Simulation summary

We ran r2SCAN+rVV10 on GeAs4Se8 (space group F-43m) and found that its effective mass of electrons is 0.21 m₀.

When HgCoCl4 (mercury cobalt chloride) (space group P-42c, no. 112) is calculated with r2SCAN+U+rVV10, the effective mass of electrons is 0.42 m₀.

We ran r2SCAN on Cs2Cu3IrF12 (cesium copper iridium fluoride) (space group R-3m, no. 166) and found that its effective mass of electrons is 11.00 m₀.

When KTlZrF6 (potassium thallium zirconium fluoride) (space group P-31c, no. 163) is calculated with r2SCAN, the effective mass of electrons is 0.97 m₀.

We ran r2SCAN+U on paraelectric hexagonal YMnO3 (space group P63/mmc) and found that its effective mass of electrons is 0.94 m₀.

We ran r2SCAN+U on SrMn(PO4)2 (space group P-3, no. 147) and found that its effective mass of electrons is 23.00 m₀.

We ran r2SCAN+rVV10 on NaLiIn2Cl4 (sodium lithium indium chloride) (space group P1, no. 1) and found that its effective mass of electrons is 0.35 m₀.

When BiAsS3 (space group Pnma, no. 62) is calculated with r2SCAN+rVV10, the effective mass of electrons is 0.37 m₀.

When barium dititanate (space group C2/m, no. 12) is calculated with r2SCAN, the effective mass of electrons is 0.96 m₀.

We ran r2SCAN on PrNdO2Cl2 (space group P4mm, no. 99) and found that its effective mass of electrons is 0.52 m₀.

When CrCl2 (space group P21/c) is calculated with r2SCAN+U, the effective mass of electrons is 2.90 m₀.

We ran r2SCAN+rVV10 on C9H7FeO4 (space group P-1, no. 2) and found that its effective mass of electrons is 10.00 m₀.

When AgAlBr2Cl2 (space group P1, no. 1) is calculated with r2SCAN+rVV10, the effective mass of electrons is 0.41 m₀.

We ran r2SCAN+rVV10 on potassium thioarsenite (space group P2_13, no. 198) and found that its effective mass of electrons is 14.00 m₀.

When K5Br4F (space group I4/mmm) is calculated with r2SCAN+rVV10, the effective mass of electrons is 0.56 m₀.

We ran r2SCAN+rVV10 on FrTlCl2 (francium thallium chloride) (space group R-3m, no. 166) and found that its effective mass of electrons is 0.46 m₀.

We ran r2SCAN on K4MgU3O12 (potassium magnesium uranium oxide) (space group Im-3m, no. 229) and found that its effective mass of electrons is 45.00 m₀.

We ran r2SCAN on Sr6MgRu2O12 (strontium magnesium ruthenium oxide) (space group C2/m, no. 12) and found that its effective mass of electrons is 6.90 m₀.

When Li2HfSe2S (space group Immm, no. 71) is calculated with r2SCAN, the effective mass of electrons is 0.45 m₀.

When Tm2SiI2 (space group R-3m, no. 166) is calculated with r2SCAN+rVV10, the effective mass of electrons is 0.32 m₀.

When Cs3B3O4(OH)4·2H2O (space group Cmc2_1, no. 36) is calculated with r2SCAN, the effective mass of electrons is 0.53 m₀.

When Li4SmEr3Se8 (lithium samarium erbium selenide) (space group R-3m, no. 166) is calculated with r2SCAN, the effective mass of electrons is 0.48 m₀.

We ran r2SCAN+rVV10 on CeAg2CuCl8 (cerium silver copper chloride) (space group P-1, no. 2) and found that its effective mass of electrons is 38.00 m₀.

When Cs4NaPu3O12 (cesium sodium plutonium oxide) (space group Im-3m, no. 229) is calculated with r2SCAN, the effective mass of electrons is 3.00 m₀.

We ran r2SCAN on KNaYF5 (potassium sodium yttrium fluoride) (space group C2/c, no. 15) and found that its effective mass of electrons is 0.64 m₀.

When CuMg2(PO4)2 (space group P-1, no. 2) is calculated with r2SCAN, the effective mass of electrons is 28.00 m₀.

When dravite (NaMg3Al6Si6O18(BO3)3(OH)4) is calculated with r2SCAN, the effective mass of electrons is 0.53 m₀.

When CsCmNb2O7 (space group Pmc2_1, no. 26) is calculated with r2SCAN, the effective mass of electrons is 1.00 m₀.

We ran r2SCAN on Ru2CrGe (ruthenium chromium germanide) (space group Fm-3m, no. 225) and found that its effective mass of electrons is 2.20 m₀.

When BaC2O2N2 (space group R-3c) is calculated with r2SCAN, the effective mass of electrons is 3.20 m₀.

When C17H12BrF5N2 (space group P1, no. 1) is calculated with r2SCAN+rVV10, the effective mass of electrons is 7.20 m₀.

When POF (space group Pna2_1, no. 33) is calculated with r2SCAN+rVV10, the effective mass of electrons is 1.10 m₀.